{"formula": "Ti4NiAl7", "sg": "Immm", "case": "neutral B interstitial, 36-atom cell", "xc": "DFT (PBEsol)", "average DOS within approximately ±0.4 eV of the Fermi level [states/eV per atom]": 0.531}
{"formula": "Hf₄PtPd", "sg": "P4/mmm", "xc": "WC", "average DOS within approximately ±0.4 eV of the Fermi level [states/eV per atom]": 0.619}